DFT results

A N substitutional on O in La2BiO2 (I4/mmm) (1 out of 10) was studied in r2SCAN+D3(BJ), where its electronic DOS in a window of about ±0.4 eV centered on the Fermi energy equals 0.167 states/eV per atom.

A Si substitutional on Ga (site 1 of 2) in ordered Ga0.75Al0.25As (P-4m2) (dopant: Si, 8.33%) was studied in HSE06 (remark: doubtful: the k-mesh, or the interpolation on it, may be too coarse), where its calculated HOMO-LUMO gap equals 0.000 eV.

Within PBEsol, S substituting for N (site 2 of 3) in Ca2MoN3 (P-1) (1 in 18) is found to have an energy of substitution of 0.48 eV.

The (110) surface of CoPt8 (I4/mmm) (5.8 Å film) was studied in PBEsol, where its surface formation energy equals 2.16 J/m^2.

a (1 0 0)-oriented HfCo4As2 surface (P42/mnm) (film thickness 3.5 Å) was studied in HISS (remark: doubtful: it includes the strain energy of another functional's geometry), where its surface formation energy equals 1.26 J/m^2.

Within LAK, the neutral Ga self-interstitial in ordered In0.5Ga0.25Al0.25P (Amm2) (32-atom simulation cell, with respect to the elemental phases) (remark: doubtful: it includes the strain energy of another functional's geometry) is found to have a formation energy of 4.53 eV.

Within DD-RSH-CAM, a Sb substitutional on Po in Rb2PoBr6 (Fm-3m) (1 out of 4) is found to have a calculated HOMO-LUMO gap of 1.691 eV, a total spin moment ms of the cell of 1 μ_B and a largest on-site spin moment of 0.210 μ_B.

Within r2SCAN+SOC, the (100) surface of Nb4Pt (Fmmm) (5.2 Å film) is found to have an electron work function of 3.89 eV.

A Te substitutional on Mg (12-fold site) in MgB7 (C2/m) (1 out of 8) was studied in r2SCAN, where its energy of substitution equals 8.89 eV.

CoAl12 (Im-3) was studied in MACE-MPA-0 (machine-learned potential), where its min. optical phonon freq. at Γ (imag. as negative) equals 103.7 cm-1.

Within r2SCAN+rVV10, a (11-20)-oriented NiBiTe surface (P3m1) (film thickness 16.0 Å) is found to have an electronic DOS in a window of about ±0.2 eV centered on the Fermi energy of 0.434 states/eV per atom.

Sc3Rh2In4 (P-6) was studied in r2SCAN, where its electronic DOS in a window of about ±0.4 eV centered on the Fermi energy equals 0.513 states/eV per atom.

A neutral N vacancy (site 4 of 4) in Sn3Ge2SiN8 (R3m) (56-atom cell, from the pure elements) was studied in r2SCAN, where its formation energy equals 1.87 eV.

a (10-11)-oriented Zr2N2Se surface (P63/mmc) (film thickness 12.2 Å) was studied in LDA (remark: doubtful: it includes the strain energy of another functional's geometry), where its surface formation energy equals 1.98 J/m^2.

A (11-20) film of WTi2VC4 (about 8 Å thick) was studied in PBEsol, where its calculated energy band gap equals 0.00 eV.

Within r2SCAN, a neutral vacant Ba site (site 2 of 2) in NaBa3Ta2O9 (P-3m1) (45 atoms per supercell) is found to have an electronic DOS in a window of about ±0.4 eV centered on the Fermi energy of 0.732 states/eV per atom.